DFT results

Within r2SCAN+rVV10, Ba2ZnSi3 [P6/mmm, hexagonal] is found to have a computed E_g of 0.00 eV. Mg2Zn16P6Se9 [F222] was studied in DD-RSH-CAM with spin-orbit coupling, where its computed E_g equals 2.22 eV. CeHf7O16 [P-1, triclinic] was studied in hybrid DFT (HSE06), where its computed E_g equals 3.83 eV. Within hybrid DFT (HSE06), KSi3As3 [Pbam, orthorhombic] is found to have a computed E_g of 2.02 eV.